Simulation summary

oxygen vacancy in amorphous tin–zinc oxide (Sn:Zn atomic ratio 2:1) (EF at the CBM, referenced to ½O₂) was studied in r²SCAN (remark: a learned potential made the glass; not checked against measurements; some of its traps are shallow in r2SCAN, and may ionise in a larger cell), where its standard deviation over sites of the formation energy (charge 0) equals 0.57 eV.

A palladium interstitial defect in zinc-blende CdS (F-43m) (μi = μi(pure element) for every species) was studied in r²SCAN with HSE06 band edges (remark: a lower state may be missing; not checked against measurements), where its formation energy with Fermi level in mid gap equals 1.33 eV and its most stable charge with Fermi level in mid gap equals 0.00 e.

the gas-phase ligand exchange PtH2(MeCp)(CH3) + AlH3 → PtH3(MeCp) + AlH2(CH3) was studied in ωB97X-D3(BJ), where its Pt-H distance (new bond in the first product) equals 1.55 Å, its Pt-H Mayer bond order (new bond in the first product) equals 0.88, its Hirshfeld charge on the Pt in the first product equals 0.25 e, its Al-C distance (new bond in the second product) equals 1.95 Å, its Al-C Mayer bond order (new bond in the second product) equals 1.07 and its Hirshfeld charge on the Al in the second product equals 0.52 e.

A pair made of substitutional carbon on the nitrogen site and substitutional scandium on the aluminum site in wurtzite AlN (charge state 0, total spin 1/2, approximate point group C3v) was studied in r²SCAN on HSE06 geometries, where its net spin on all the Al atoms equals 0.03 electrons, its net spin on all the C atoms equals 0.67 electrons, its net spin on all the N atoms equals 0.16 electrons and its net spin on all the Sc atoms equals 0.14 electrons.

An O atom (bonded to 1 In and 2 Ga; 3.89 Å from the defect) at interstitial H (charge +1; as a hydroxyl; nearest metals In at 2.7 Å, In at 2.7 Å, In at 2.8 Å, Ga at 3.0 Å and Ga at 3.4 Å) in indium gallium oxide (amorphous, 1 In per 1 Ga) was studied in HSE06 on r²SCAN geometries (remark: such values missed their lab check; a learned potential made the glass), where its quadrupole coupling C_Q of ¹⁷O equals 5.28 MHz.

Within r²SCAN on HSE06 geometries, a pair made of substitutional zirconium on the yttrium site and a missing yttrium atom in cubic Y₂O₃ (Ia-3) (charge -1, spin 1/2, on the Y site with 6 O at a mean 2.28 Å and the Y site with 6 O at a mean 2.28 Å, about C1 symmetry, nucleus: Y with 6 O at 2.23 to 2.32 Å, 2.3 Å from the atom with the most spin) (remark: this charge is never the stable one; the isotropic part lacks core polarization) is found to have an isotropic ⁸⁹Y hyperfine coupling a of 6.85 MHz and an axial ⁸⁹Y hyperfine coupling b (A∥ = a + 2b) of -0.44 MHz.

interstitial H in amorphous In-W-O with an In/W atomic ratio of 14/1 (156-atom supercell, sample 5) was studied in r²SCAN + transition-state theory (remark: a learned potential made the glass; the activation energy is too high, to judge by measurements on In-Ga-Zn oxides), where its activation energy of the defect's diffusivity (charge +1, 100 to 400 °C) equals 1.41 eV and its log10 of the diffusivity's Arrhenius prefactor in cm²/s (charge +1, 100 to 400 °C) equals -0.8.

Within HSE06//r²SCAN+rVV10, Ge(100)-(2×1):H (one H on each dimer atom) with 0.8 H per nm² replaced by Br (1.28 nm² slab cell) (remark: r2SCAN+rVV10 missed its lab check on level shifts) is found to have a highest occupied level of the slab's upper half (relative to vacuum) of -5.39 eV and a lowest unoccupied level of the slab's upper half (relative to vacuum) of -3.64 eV.

A pair made of substitutional hafnium on the aluminum site and substitutional nitrogen on the oxygen site in corundum (Al₂O₃) (charge -1, spin 1/2, about C1 symmetry, nucleus: O with 3 Al at 1.81 to 1.94 Å and 1 Hf at 2.07 Å, 2.07 Å from the atom with the most spin) was studied in HSE06, where its principal ¹⁷O hyperfine value (smallest in size) equals 8.85 MHz, its principal ¹⁷O hyperfine value (middle in size) equals 10.2 MHz, its principal ¹⁷O hyperfine value (largest in size) equals -11.1 MHz and its core-polarization part of the isotropic ¹⁷O hyperfine coupling equals 3.52 MHz.

Within r²SCAN, interstitial H in amorphous In-Si-O with an In/Si atomic ratio of 5/1 (charge state -1, H bonded to two In atoms (1.84 and 1.85 Å), closest O 2.53 Å away from H) (remark: a learned potential made the glass; this method's wavenumbers just missed their lab check) is found to have a highest harmonic wavenumber of H of 1686 cm-1 and a Bader charge of H of -0.44 e.

Within B2GP-PLYP-D3(BJ)//ωB97X-D3(BJ), the gas-phase dissociative electron attachment e⁻ + Ru(CO)2(tBu-dad) → Ru(CO)2⁻ + tBu-dad (tBu-dad: 1,4-di-tert-butyl-1,4-diazabutadiene) (remark: not checked against measurements; a ground state's spin is unsure) is found to have a thermochemical threshold energy at 0 K of 1.38 eV.

Substitutional fluorine on the carbon site in β-SiC (spin-polarized, total moment 0 μB at charge state +3 and 1 μB at charge state +2) was studied in HISS (remark: such barriers missed their lab check, and real ones can be far lower), where its classical capture barrier from the configuration-coordinate curves (electron capture at charge +3) equals 2.13 eV, its Marcus capture barrier (electron capture at charge +3) equals 1.31 eV, its classical capture barrier from the configuration-coordinate curves (hole capture at charge +2) equals 1.49 eV and its Marcus capture barrier (hole capture at charge +2) equals 2.37 eV.

a (111)-stacked superlattice of perovskite-structured CaTiO₃ and CaHfO₃ (period of 2 + 2 cation planes, relaxed to zero stress) was studied in PBEsol (remark: not checked against measurements), where its energy relative to 0.5 perovskite CaTiO3 + 0.5 perovskite CaHfO3 equals 65.6 meV per formula unit.

Within ωB97M-V//ωB97X-D3(BJ), the gas-phase ion-pair formation e⁻ + RhCp(vtms) → RhCp⁻ + SiMe3(vinyl)⁺ + e⁻ (vtms: vinyltrimethylsilane) (remark: not checked against measurements) is found to have a thermochemical threshold energy at 0 K of 10.69 eV.

A C atom (bonded to 3 H and N; one of 2 alike) of intact adsorbed SiMe3(NMe2) on bare monoclinic HfO2(001) (coverage 0.95 per nm²) was studied in HSE06 ΔSCF on r²SCAN+rVV10 geometries (remark: not checked against measurements; the surface is metastable, as it has a lower form; a bond of the surface opens), where its core-level C 1s binding-energy shift (relative to C bonded to 3 H and N in gaseous SiMe3(NMe2)) equals 0.31 eV.

Within r²SCAN, an In atom (bonded to 6 O at 2.12 to 2.40 Å) in indium gallium oxide (amorphous, 2 In per 1 Ga) (sample 8, generated by quenching, no defect introduced) (remark: such values missed their lab check, which had only other elements; a learned potential made the glass) is found to have a quadrupole coupling C_Q of ¹¹⁵In of 141 MHz and a field-gradient asymmetry η of 0.87.